DFT results

Ba$_2$CuO$_2$Te (P4/mmm, no. 123) / PBE / density of states N(E) averaged over approximately E$_F$ ± 0.4 eV: 0.299 states/eV per atom